aluminum niobate (Pnc2), +1.6% uniaxial strain along [100]
functional: r2SCAN meta-GGA
energy difference ΔE with respect to the unstrained lattice: 2.629 meV/atom
uniaxial stress (tension positive): 5.227 GPa

K2Li2SeTe (P4mm), -2.4% uniaxial strain along [110]
functional: PET-OMat-S (machine-learned potential)
energy difference ΔE with respect to the unstrained lattice: 1.989 meV/atom
uniaxial stress (tension positive): -0.966 GPa

SiTiZn2 (P4/mmm), -2% biaxial strain in the (001) plane
functional: MACE-MPA-0 (machine-learned potential)
energy difference ΔE with respect to the unstrained lattice: 8.909 meV/atom
mean in-plane stress (negative in compression): -5.131 GPa

magnesite (magnesium carbonate), -4.5% uniaxial strain along [1-100]
functional: DFT (PBEsol)
energy difference ΔE with respect to the unstrained lattice: 13.49 meV/atom
uniaxial stress (tension positive): -10.09 GPa

MgPb2S4Sn (P2/m), -1.2% uniaxial strain along [100]
functional: DFT-LDA
energy difference ΔE with respect to the unstrained lattice: 0.640 meV/atom
uniaxial stress (tension positive): -0.745 GPa

CF2Sc2 (R-3m), +2.25% biaxial strain in the (0001) plane
functional: vdW-DF2
energy difference ΔE with respect to the unstrained lattice: 11.50 meV/atom
mean in-plane stress (negative in compression): 5.716 GPa

hexagonal zinc telluride (P63mc), +1.12% shear strain between [0001] and [1-100]
functional: DFT (PBEsol)
energy difference ΔE with respect to the unstrained lattice: 0.210 meV/atom
shear stress τ: 0.216 GPa

GaAlN2 (P-4m2), -0.8% biaxial strain in the (001) plane
functional: r2SCAN meta-GGA
energy difference ΔE with respect to the unstrained lattice: 1.227 meV/atom
mean in-plane stress (negative in compression): -2.304 GPa

Ga3InP2Sb2 (R3m), +1.5% shear strain between [11-20] and [1-100]
functional: DFT (PBEsol)
energy difference ΔE with respect to the unstrained lattice: 0.617 meV/atom
shear stress τ: 0.516 GPa

cubic copper nitride, -1.5% uniaxial strain along [111]
functional: r2SCAN meta-GGA
energy difference ΔE with respect to the unstrained lattice: 0.528 meV/atom
uniaxial stress (tension positive): -0.818 GPa

H5IrSr2 (I4mm), +3.6% uniaxial strain along [001], other dimensions held
functional: DFT-LDA
energy difference ΔE with respect to the unstrained lattice: 5.216 meV/atom
uniaxial stress (tension positive): 3.488 GPa

LiO6Sc2Ta (R3), +1.5% biaxial strain in the (0001) plane
functional: WC
energy difference ΔE with respect to the unstrained lattice: 4.915 meV/atom
mean in-plane stress (negative in compression): 4.595 GPa

Ag2CaGe2 (I4/mmm), +2% uniaxial strain along [110]
functional: PET-MAD-S 1.6 (machine-learned potential)
energy difference ΔE with respect to the unstrained lattice: 1.456 meV/atom
uniaxial stress (tension positive): 1.115 GPa

CN4Si2 (Aea2), -2.4% uniaxial strain along [100]
functional: PET-MAD-S 1.6 (machine-learned potential)
energy difference ΔE with respect to the unstrained lattice: 3.263 meV/atom
uniaxial stress (tension positive): -3.385 GPa

Ge2SSe3Sn2 (Pm), +1% biaxial strain in the (001) plane
functional: rVV10
energy difference ΔE with respect to the unstrained lattice: 1.231 meV/atom
mean in-plane stress (negative in compression): 0.737 GPa

scheelite-type scandium vanadate (I41/a), +1.5% biaxial strain in the (001) plane, other dimensions held
functional: WC
energy difference ΔE with respect to the unstrained lattice: 6.181 meV/atom
mean in-plane stress (negative in compression): 6.171 GPa

ordered In0.5Al0.5P (P3m1), +1.5% biaxial strain in the (0001) plane
functional: GFN1-xTB (tight binding)
energy difference ΔE with respect to the unstrained lattice: 4.363 meV/atom
mean in-plane stress (negative in compression): 1.962 GPa

FeSi-type cobalt monosilicide, +1.5% uniaxial strain along [111]
functional: vdW-DF2
energy difference ΔE with respect to the unstrained lattice: 1.836 meV/atom
uniaxial stress (tension positive): 3.402 GPa

rhombohedral graphite (carbon) (R-3m), -3.6% biaxial strain in the (0001) plane, other dimensions held
functional: r²SCAN+rVV10
energy difference ΔE with respect to the unstrained lattice: 100.5 meV/atom
mean in-plane stress (negative in compression): -55.41 GPa

Pb3SnSTe3 (R3m), -1% uniaxial strain along [0001]
functional: AM05
energy difference ΔE with respect to the unstrained lattice: 0.422 meV/atom
uniaxial stress (tension positive): -0.426 GPa

BeCd2ZnTe4 (R3m), +1% biaxial strain in the (0001) plane
functional: MS0
energy difference ΔE with respect to the unstrained lattice: 1.576 meV/atom
mean in-plane stress (negative in compression): 0.865 GPa

CuKO (I4/mmm), -3% biaxial strain in the (001) plane
functional: SevenNet-l3i5 (machine-learned potential)
energy difference ΔE with respect to the unstrained lattice: 9.344 meV/atom
mean in-plane stress (negative in compression): -2.592 GPa

AuPt5 (P4/mmm), +2.4% biaxial strain in the (001) plane
functional: r2SCAN meta-GGA
remark: doubtful
energy difference ΔE with respect to the unstrained lattice: 7.465 meV/atom

ω-niobium, +3% uniaxial strain along [1-100]
functional: PET-OMAD-S (machine-learned potential)
energy difference ΔE with respect to the unstrained lattice: 6.261 meV/atom
uniaxial stress (tension positive): 3.675 GPa

CaF6LaNa (P3), -2% biaxial strain in the (0001) plane
functional: PET-OMat-S (machine-learned potential)
energy difference ΔE with respect to the unstrained lattice: 4.105 meV/atom
mean in-plane stress (negative in compression): -2.451 GPa

SnSiO4 (Cmmm), +3% shear strain between [001] and [010]
functional: PET-OMat-S (machine-learned potential)
energy difference ΔE with respect to the unstrained lattice: 2.077 meV/atom
shear stress τ: 2.168 GPa

zinc-blende HgSe (F-43m), -1.5% uniaxial strain along [111]
functional: DFT-LDA
energy difference ΔE with respect to the unstrained lattice: 1.169 meV/atom
uniaxial stress (tension positive): -0.893 GPa

FeCr2S4 (C2/m), -2.4% biaxial strain in the (001) plane
functional: HSE06 hybrid DFT
energy difference ΔE with respect to the unstrained lattice: 11.69 meV/atom
mean in-plane stress (negative in compression): -6.355 GPa

BaNiO2 (Cmcm), +3.6% shear strain between [001] and [010]
functional: rigid-ion Morse (force field)
remark: doubtful: it relaxed to a cell whose proportions differ from the given one's by over 8%
energy difference ΔE with respect to the unstrained lattice: 2.240 meV/atom
shear stress τ: 1.165 GPa

Mo2SSe7W2 (Cm), -0.5% uniaxial strain along [001]
functional: PET-MAD-S 1.6+D3(BJ) (machine-learned potential)
energy difference ΔE with respect to the unstrained lattice: 0.266 meV/atom
uniaxial stress (tension positive): -0.859 GPa

As2GaIn4P3 (R3m), -1.5% uniaxial strain along [11-20]
functional: GFN1-xTB (tight binding)
energy difference ΔE with respect to the unstrained lattice: 1.090 meV/atom
uniaxial stress (tension positive): -0.927 GPa

BrLaO2Pb (I4mm), +1% biaxial strain in the (001) plane
functional: MACE-MPA-0 (machine-learned potential)
energy difference ΔE with respect to the unstrained lattice: 1.708 meV/atom
mean in-plane stress (negative in compression): 1.194 GPa